DFT (r2SCAN) gives an O atom (bonded to 2 In and 1 Ga; 2.68 Å from the defect) at interstitial H (charge -1; as a hydroxyl; nearest metals Ga at 2.4 Å, Ga at 2.5 Å, In at 2.7 Å, In at 2.7 Å and Ga at 2.7 Å) in amorphous In-Ga oxide (In:Ga = 1:1) (remark: not checked against measurements; a learned potential made the glass; metals trap two of the electrons, and in HSE06 such forms are almost never as stable as charge +1; includes a lasting rearrangement of the glass; without the cell's charged background, about 0.2 eV higher per unit of positive charge; with the core hole its sign may differ) an initial-state ΔBE(O 1s) vs. the O mean in the defect-free film of -0.46 eV and an initial-state contribution to the O 1s binding energy shift, referenced to the same atom with no defect present of -0.30 eV.

DFT (r2SCAN) predicts that an O atom (bonded to 4 In; 2.59 Å from the defect) at an O vacancy holding two H (charge +2; as one H on metal and a hydroxyl; the missing O was bonded to 4 In; nearest metals In at 2.0 Å, In at 2.3 Å, In at 2.4 Å, In at 3.0 Å and In at 3.7 Å) in non-crystalline In2O3 (remark: not checked against measurements; a learned potential made the glass; without the cell's charged background, about 0.2 eV higher per unit of positive charge; with the core hole its sign may differ) has an initial-state ΔBE(O 1s) vs. the O mean in the defect-free film of 0.10 eV and an initial-state contribution to the O 1s binding energy shift, referenced to the same atom with no defect present of 0.24 eV.

DFT (r2SCAN) predicts that an O atom (bonded to 1 In, 1 Ga and 2 Zn; 2.53 Å from the defect) at interstitial H (charge -1; as H on metal; nearest metals Zn at 1.7 Å, In at 1.9 Å, Zn at 2.4 Å, In at 3.1 Å and Ga at 3.5 Å) in non-crystalline InGaZnO4 (remark: not checked against measurements; a learned potential made the glass; usually not the lowest form at this charge; without the cell's charged background, about 0.2 eV higher per unit of positive charge; with the core hole its sign may differ) has an initial-state ΔBE(O 1s) vs. the O mean in the defect-free film of -0.58 eV and an initial-state contribution to the O 1s binding energy shift, referenced to the same atom with no defect present of -0.39 eV.

DFT (r2SCAN) gives an O atom (bonded to 3 Ga; 3.20 Å from the defect) at an O vacancy holding two H (charge +2; as one H on metal and a hydroxyl; the missing O was bonded to 1 In and 2 Ga; nearest metals Ga at 2.0 Å, In at 2.0 Å, Ga at 2.5 Å, Zn at 3.5 Å and Ga at 3.5 Å) in amorphous oxide with a metal composition of In:Ga:Zn = 2:3:1 (remark: not checked against measurements; a learned potential made the glass; without the cell's charged background, about 0.2 eV higher per unit of positive charge; with the core hole its sign may differ) an initial-state ΔBE(O 1s) vs. the O mean in the defect-free film of -0.08 eV and an initial-state contribution to the O 1s binding energy shift, referenced to the same atom with no defect present of 0.47 eV.